DFT results

1. pristine (100) surface of TiN, reaction Si(nPr)(OMe)3 → C6H15O3Si* + H* (by C-H scission, with the H going to the surface's N; Si(nPr)(OMe)3 = trimethoxy(propyl)silane), A = 1.16 nm², P = 10 Pa: transition-state theory on optB88-vdW//r2SCAN+rVV10 (remark: r2SCAN+rVV10 missed its lab check on sticking probabilities; crowded by its periodic images; with estimated vibrations) log10 of the rate constant of the reaction from the adsorbed state in s⁻¹ (250 °C) -0.2
2. a-TiO₂ (4.1 OH/nm²), reaction O-[C4H12NSi]* + MoCl5 → O-MoCl4* + [C4H12NSi]Cl* at a full inhibitor layer of bis(dimethylamino)dimethylsilane (bound by SiMe2(NMe2)2 + H* → SiC4H12N* + C2H7N; 2.0 per nm²), less one molecule per cell,, A = 1.46 nm², P = 10 Pa: transition-state theory on rev-vdW-DF2//r2SCAN+rVV10 (remark: not checked against measurements; an unconfirmed saddle; one patch of a glass that a learned potential made; with estimated vibrations) log10 of the rate constant of the reaction from the adsorbed state in s⁻¹ (400 °C) 0.8
3. methylated amorphous SiO2 (a model of SiOCH), with 2.8 Si-CH3 and 1.4 OH per nm², carrying the product of C-H* + RuO4 → C-(RuO4·H)*, reaction RuO2(OH)(μ-O)* + H2 → RuHO2(μ-O)* + H2O, 1.45 nm² cell, gas at 10 Pa: transition-state theory on ωB97M-V//r2SCAN+rVV10 (remark: not checked against measurements; one patch of a glass that a learned potential made; the slab may have a lower form; with estimated vibrations) log10 of the rate constant of the reaction from the adsorbed state in s⁻¹ (250 °C) -3.7
4. a-HfO₂ (6.7 OH/nm²), reaction Si(nPr)(OMe)3 → Si(nPr)(OMe)2* + OMe* (with further changes of bonds; Si(nPr)(OMe)3 = trimethoxy(propyl)silane), A = 1.19 nm², P = 10 Pa: transition-state theory on rev-vdW-DF2//r2SCAN+rVV10 (remark: this method missed its lab check on sticking probabilities; a lower path may exist; one patch of a glass that a learned potential made; with estimated vibrations) log10 of the rate constant of the reaction from the adsorbed state in s⁻¹ (250 °C) 3.5
5. H-capped silicon (100)-(2×1) surface, one H on each atom of the dimers, reaction Si-H* + HfCp2Cl2 → Si-Hf(C5H5)Cl2* + CpH (HfCp2Cl2 = dichlorobis(cyclopentadienyl)hafnium), A = 1.18 nm², P = 10 Pa: transition-state theory on HSE06-D3(BJ)//r2SCAN+rVV10 (remark: r2SCAN+rVV10 missed its lab check on sticking probabilities; with estimated vibrations) log10 of the rate constant of the reaction from the adsorbed state in s⁻¹ (250 °C) -7.8
6. a-Al₂O₃ (7.2 OH/nm²), reaction C2H5* + H2 → C2H6 + H* at a full inhibitor layer of iodoethane (bound by EtI + H* → C2H5* + HI; 4.5 per nm²), A = 1.11 nm², P = 10 Pa: transition-state theory on rev-vdW-DF2//r2SCAN+rVV10 (remark: r2SCAN+rVV10 missed its lab check on layers' densities and losses; one patch of a glass that a learned potential made; the slab has a lower form; with estimated vibrations) log10 of the rate constant of the reaction from the adsorbed state in s⁻¹ (250 °C) -23.5
7. clean (110) surface of tungsten, reaction RuCpEt(CO)2 → Ru(C5H5)Et(CO)* + CO* (RuCpEt(CO)2 = dicarbonyl(cyclopentadienyl)(ethyl)ruthenium), A = 1.13 nm², P = 10 Pa: transition-state theory on rev-vdW-DF2//r2SCAN+rVV10 (remark: this method missed its lab check on sticking probabilities; a higher saddle may lie on the way; an unconfirmed saddle; with estimated vibrations) log10 of the rate constant of the reaction from the adsorbed state in s⁻¹ (250 °C) 12.3
8. hydroxylated monoclinic ZrO2(-111), with 4.5 bridging OH per nm², reaction O-H* + Ru(tmm)(CO)3 → O-Ru(CO)3(tmm·H)* (Ru(tmm)(CO)3 = tricarbonyl(trimethylenemethane)ruthenium) at a full inhibitor layer of butylphosphonic acid (bound by BuPO3H2 + OH* → PC4H10O3* + H2O; 4.5 per nm²), less one molecule per cell,, 1.33 nm² cell, gas at 10 Pa: transition-state theory on optB88-vdW//r2SCAN+rVV10 (remark: not checked against measurements; a higher saddle may lie on the way; from a constrained structure, not a true saddle; the reference layer relaxed to a lower form; the true top may be higher; with estimated vibrations) log10 of the rate constant of the reaction from the adsorbed state in s⁻¹ (250 °C) -17.6
9. amorphous Si₃N₄ with surface densities of 4.3 NH₂ and 4.3 NH per nm², reaction [C2H3O2]* + RuCpEt(CO)2 → [C2H3O2]Ru(C5H5)Et(CO)* + CO (RuCpEt(CO)2 = dicarbonyl(cyclopentadienyl)(ethyl)ruthenium) at a full inhibitor layer of acetic acid (bound by AcOH + NH2* → C2H3O2* + NH3; 4.3 per nm²), A = 1.16 nm², P = 10 Pa: transition-state theory on HSE06-D3(BJ)//r2SCAN+rVV10 (remark: not checked against measurements; from a constrained structure, not a true saddle; its edge-sharing tetrahedra may be unusually reactive; one patch of a glass that a learned potential made; the slab has a lower form; with estimated vibrations) log10 of the rate constant of the reaction from the adsorbed state in s⁻¹ (250 °C) -12.1
10. clean (0001) surface of ruthenium, reaction [C7H5O]* + Ru(tmm)(CO)3 → [C7H5O]Ru(tmm)(CO)2* + CO (Ru(tmm)(CO)3 = tricarbonyl(trimethylenemethane)ruthenium) at a full inhibitor layer of benzaldehyde (bound by benzaldehyde → C7H5O* + ½ H2; 2.5 per nm²), less one molecule per cell,, A = 1.57 nm², P = 10 Pa: transition-state theory on rev-vdW-DF2//r2SCAN+rVV10 (remark: not checked against measurements; with estimated vibrations) log10 of the rate constant of the reaction from the adsorbed state in s⁻¹ (250 °C) -3.5
11. bare Rh(111), reaction BuSH → C4H9S* + H* (by C-H scission; BuSH = butanethiol), 0.99 nm² cell, gas at 10 Pa: transition-state theory on optB88-vdW//r2SCAN+rVV10 (remark: r2SCAN+rVV10 missed its lab check on sticking probabilities; a lower path may exist; its electronic state is in doubt; r2SCAN+rVV10's magnetism here may be an artefact; with estimated vibrations) log10 of the rate constant of the reaction from the adsorbed state in s⁻¹ (250 °C) 7.0
12. a-Ta₂O₅ (4.7 OH/nm²), reaction Hf(NMe2)4 → Hf(NMe2)3* + NMe2* (Hf(NMe2)4 = tetrakis(dimethylamido)hafnium), A = 1.27 nm², P = 10 Pa: transition-state theory on ωB97M-V//r2SCAN+rVV10 (remark: r2SCAN+rVV10 missed its lab check on sticking probabilities; crowded by its periodic images; one patch of a glass that a learned potential made; the slab has a lower form; with estimated vibrations) log10 of the rate constant of the reaction from the adsorbed state in s⁻¹ (250 °C) 7.6
13. amorphous MoO3 with 4.1 OH per nm² (a model of molybdenum's native oxide), reaction Ru(tmm)(CO)3 → Ru(tmm)(CO)2* + CO (Ru(tmm)(CO)3 = tricarbonyl(trimethylenemethane)ruthenium), 1.46 nm² cell, gas at 10 Pa: transition-state theory on HSE06-D3(BJ)//r2SCAN+rVV10 (remark: r2SCAN+rVV10 missed its lab check on sticking probabilities; a lower path may exist; its electronic state is in doubt; may be too low, as electrons probably enter the slab's coarsely sampled conduction band; one patch of a glass that a learned potential made; with estimated vibrations) log10 of the rate constant of the reaction from the adsorbed state in s⁻¹ (250 °C) -6.1
14. Cu2O(100) with 5.6 bridging OH per nm² (a model of copper's native oxide), reaction Ru(tmm)(CO)3 → Ru(tmm)(CO)2* + CO (Ru(tmm)(CO)3 = tricarbonyl(trimethylenemethane)ruthenium) at a full inhibitor layer of acetic acid (bound by AcOH + OH* → C2H3O2* + H2O; 5.6 per nm²), less one molecule per cell,, 1.43 nm² cell, gas at 10 Pa: transition-state theory on rev-vdW-DF2//r2SCAN+rVV10 (remark: not checked against measurements; with estimated vibrations) log10 of the rate constant of the reaction from the adsorbed state in s⁻¹ (250 °C) -12.4
15. clean (111) surface of copper, reaction Hf(NEtMe)4 → C12H31HfN4* + H* (by C-H scission; Hf(NEtMe)4 = tetrakis(ethylmethylamido)hafnium) at a full inhibitor layer of acetylacetone (enol) (bound by Hacac → C5H7O2* + ½ H2; 2.7 per nm²), less one molecule per cell,, A = 1.48 nm², P = 10 Pa: transition-state theory on rev-vdW-DF2//r2SCAN+rVV10 (remark: not checked against measurements; from a constrained structure, not a true saddle; the inhibitors move aside, over an unknown barrier; with estimated vibrations) log10 of the rate constant of the reaction from the adsorbed state in s⁻¹ (250 °C) 3.2
16. AlN(0001), with NH2 on three in four of the top Al atoms and NH3 on the rest, reaction N-H* + Hf(MeCp)2Me2 → N-Hf(MeCp)Me2* + MeCpH (Hf(MeCp)2Me2 = dimethylbis(methylcyclopentadienyl)hafnium), 1.00 nm² cell, gas at 10 Pa: transition-state theory on HSE06-D3(BJ)//r2SCAN+rVV10 (remark: r2SCAN+rVV10 missed its lab check on sticking probabilities; a higher saddle may lie on the way; a lower path may exist; crowded by its periodic images; the polar slab has an unscreened field; with estimated vibrations) log10 of the rate constant of the reaction from the adsorbed state in s⁻¹ (250 °C) -12.7